Simulation summary

crystal  space group  case  theory  remark  result
Si vacancy with added H near the interface of SiO2 on Si0.75Ge0.25(001) strained to Si  -  3.5 Å deep in Si0.75Ge0.25, measured from interface 1  r²SCAN  one site in one model; a nearby site is lower; a lower state of another sort isn't counted; includes a wider rearrangement of the stack; the defect moves or rebonds away from this site; not checked against measurements  binding energy (positive if bound) relative to interstitial H 8.3 Å into the Si0.75Ge0.25 (Fermi level at the VBM of Si0.75Ge0.25) 2.46 eV; binding energy (positive if bound) relative to interstitial H 8.3 Å into the Si0.75Ge0.25 (Fermi level at mid-gap of Si0.75Ge0.25) 2.74 eV
CH3CH2OH adsorbed on Ir(111) precovered with 1.9 (Cp) per nm²  -  1.61 nm² cell  optB88-vdW//rev-vdW-DF2  the same calculation in rev-vdW-DF2 missed its lab check on clean surfaces; the layer has a lower arrangement that the search missed; the clean surface's cell may differ in width; it binds differently on the clean surface  change in adsorption energy from the clean surface (positive if weaker) 0.07 eV
wurtzite beryllium monoxide  -  interstitial nitrogen diffusion, path: the lowest for long-range travel, charge -3  PBEsol  not checked against measurements  lowest principal value of the saddle's elastic dipole less the ground state's orientation average (positive if it expands the crystal) -1.8 eV; middle principal value of the saddle's elastic dipole less the ground state's orientation average (positive if it expands the crystal) 4.7 eV; highest principal value of the saddle's elastic dipole less the ground state's orientation average (positive if it expands the crystal) 11.5 eV
the reaction CH3C(CH)N* → CH2C(CH)N* + H* on Al/Cu-terminated θ-CuAl2(101)  -  -  harmonic transition-state theory on rev-vdW-DF2  this method missed its lab check on barriers; the surface itself rearranges  log10 of the forward rate constant in s⁻¹ (200 °C) 0.5; log10 of the forward rate constant in s⁻¹ (300 °C) 2.6; log10 of the forward rate constant in s⁻¹ (400 °C) 4.1; log10 of the backward rate constant in s⁻¹ (300 °C, per site at unit coverages) 5.2
MoN (molybdenum mononitride)  #62  interstitial fluorine diffusion  r²SCAN  not checked against measurements; the small cell strains the saddle, raising its energy  migration barrier for diffusion along [010] (without zero-point energy) 1.61 eV; migration barrier for diffusion along [010] (with zero-point energy) 1.60 eV
h-boron nitride  #194  defect pair of silicon incorporated on the boron sublattice and oxygen incorporated on the nitrogen sublattice (SiB–ON), at the measured lattice, charge +1, spin 1/2, about Cs symmetry, nucleus: B with 3 N at 1.42 to 1.47 Å, 2.65 Å from the atom with the most spin, mean of 2 alike  PBEsol on HSE06 geometries  -  isotropic ¹¹B hyperfine coupling a -1.02 MHz; axial ¹¹B hyperfine coupling b (A∥ = a + 2b) 0.72 MHz; quadrupole coupling eQVzz/h of ¹¹B 3.41 MHz; net spin on the atom (in its Voronoi cell) 0.007 electrons
GaN (gallium mononitride)  -  defect pair of fluorine incorporated on the nitrogen sublattice and arsenic incorporated on the nitrogen sublattice (FN–AsN), charge +1, spin 1/2, about C1 symmetry, nucleus: Ga with 3 N at 1.93 to 1.94 Å and 1 As at 2.31 Å, 3.69 Å from the atom with the most spin  DD-PBE0 on HSE06 geometries  this charge is never the stable one  quadrupole coupling eQVzz/h of ⁶⁹Ga 8.06 MHz; net spin on the atom (in its Voronoi cell) 0.010 electrons
LiNbO3-type lithium metatantalate  -  hafnium incorporated on the tantalum sublattice (HfTa)  HSE06  -  distance from the Hf atom to its nearest neighbour, O (charge +1) 1.99 Å; displacement of the Hf atom from the lattice site (charge +1) 0.13 Å
Si diffusion along the Σ3 (110) twist grain boundary in bcc W  -  -  RPBE  the same calculation in r2SCAN missed its lab check  migration barrier of the pair of substitutional Si and a vacancy on W sites (along [1-12]) 1.75 eV; migration barrier of the pair of substitutional Si and a vacancy on W sites (along [1-1-1]) 1.75 eV
the reaction Ti(CH3)Cp2* → Ti(CH3)(Cp)* + (Cp)* on Si-terminated C49-TiSi2(021) (axes a < c < b)  -  -  rev-vdW-DF2  this method puts whole depositions too far uphill  reaction energy (each species adsorbed separately) -0.71 eV
alpha-aluminum(III) oxide  -  defect pair of interstitial hydrogen and zinc incorporated on the aluminum sublattice (H_i–Zn_Al), μ_tot(q = 0) = 0 μB, μ_tot(q = -1) = 1 μB, q = -1 in a metastable atomic configuration  HSE06  one charge is never the lowest (negative U); such values missed their lab check  relaxation energy (charge 0, from the geometry of charge -1) 4.61 eV
layer of atomic N on the Al-terminated γ-TiAl(110) surface  -  indices of the four-atom cell, 4.4 N atoms/nm²  r2SCAN+rVV10 on rescaled rev-vdW-DF2 geometries  the same calculation in rev-vdW-DF2 missed its lab check on pure metals; the slab may have a lower magnetic state  mean adsorption energy per N atom (N taken from gaseous NH3 minus 3/2 H2, negative if exothermic) -0.87 eV
the aqueous reaction H2O2 + SiF2(OH)2 → H2O + SiF2(OH)(OOH)  -  undissociated molecules at 1 mol/L in pure water, no explicit solvent  LC-ωPBE-D3(BJ)/SMD//B3LYP-D4  checked against only a few measurements  Gibbs energy of reaction at 25 °C 38.4 kJ/mol
rutile tin(IV) oxide  -  silver incorporated on the tin sublattice (AgSn), charge 0, spin 1/2, about C2h symmetry, nucleus: O with 1 Ag at 2.02 Å and 2 Sn at 2.08 Å, 2.02 Å from the atom with the most spin, mean of 2 alike  PBEsol on HSE06 geometries  -  isotropic ¹⁷O hyperfine coupling a -19.5 MHz; axial ¹⁷O hyperfine coupling b (A∥ = a + 2b) -5.54 MHz; quadrupole coupling eQVzz/h of ¹⁷O 8.98 MHz; net spin on the atom (in its Voronoi cell) 0.033 electrons
amorphous Ga-Zn oxide (Ga:Zn = 5:1)  -  Ga atom (bonded to 4 O; to 5 O without the defect; 2.25 Å from the defect) at an O vacancy (charge 0; the missing O was bonded to 3 Ga; nearest metals Ga at 1.6 Å, Ga at 1.7 Å, Ga at 2.3 Å, Ga at 3.2 Å and Ga at 3.3 Å)  r²SCAN  not checked against measurements; a learned potential made the glass; includes a lasting rearrangement of the glass; with the core hole its sign may differ  initial-state Ga 1s binding-energy shift (relative to its element's mean in the defect-free film) 0.36 eV; initial-state Ga 1s binding-energy shift (relative to the same atom without the defect) -0.03 eV
diffusion of the interstitial F along the (211) twin boundary in C11b WSi2  -  -  r²SCAN  not checked against measurements; some host atoms leave their sites in the lowest form  migration barrier (along [1-20]) 1.20 eV; migration barrier (along [21-5]) 1.20 eV; migration barrier in the easiest direction minus the bulk's 0.88 eV; migration barrier in the easiest direction minus the bulk's, plus the segregation energy -2.23 eV